A (130) slab of GeSi3Ti2 (C222_1, No. 20) (GeSi3Ti2 termination above GeSi3Ti2) was studied in r2SCAN, where its mean of the two principal surface stresses (tension positive) equals 1.1 N/m.
Within r²SCAN with HSE06 band edges, C_N in GeMgN2 (Cm, No. 8) (2a position with (x, y, z) = (0.2, 0, 0.09)) is found to have a zero-phonon energy for electron capture at a centre of charge 0 of 1.53 eV, a reorganization energy for electron capture by the q = 0 defect of 0.62 eV, an average phonon energy ⟨ħω⟩ for electron trapping at a defect of charge 0 of 65 meV, a Huang–Rhys factor (lower bound) for electron capture in the 0 charge state of 9.7, a classical barrier for electron capture by multiphonon emission at a center of charge 0 of 0.33 eV and a PL band maximum ħω_max for radiative capture of a CBM electron in charge state 0 of 0.90 eV.
Within r2SCAN, a (10-11) slab of C14 Laves phase Fe2Nb (P6_3/mmc, No. 194) (Nb termination above Fe) is found to have an electron work function of 4.06 eV.
Ga on Sr's site in Sr2GaAlSe5 (Cmc21) (site 4a at 0 0.12 0.38, in the growth that favours it most) was studied in r²SCAN+rVV10 with HSE06 band edges (remark: further charges may be stable), where its defect formation enthalpy with the Fermi energy at midgap equals 1.35 eV.
Within HSE06, a (111) slab of B2Mg3MnO8 (C2/m, No. 12) (O termination above a half-occupied layer of Mg2B2, O, O, O and MgMn, from the bulk band edges) is found to have an electron affinity of 4.98 eV.
Mg_Lu in LuNaS2 (R-3m, No. 166) (at the chemical potential limit most favorable to the defect) was studied in r²SCAN with HSE06 band edges, where its formation energy in the +1 charge state with the Fermi level at the valence band maximum equals 0.78 eV, its formation energy in the 0 charge state with the Fermi level at the valence band maximum equals 0.98 eV and its formation energy in the -1 charge state with the Fermi level at the valence band maximum equals 1.39 eV.
Within r2SCAN, a self-trapped hole polaron in B2Ba2ClHoO6 (P2_1/m, No. 11) is found to have a self-trapping energy of 0.82 eV, an Et − Ev of 2.05 eV, a lattice distortion energy of 1.23 eV and a hopping barrier of 0.40 eV.
Within HSE06 on a learned potential's paths, Ca vacancy hopping in Ca2O7Ta2 (Fd-3m, No. 227) (ion charge: 2, path: the easiest) is found to have a migration energy of 2.05 eV.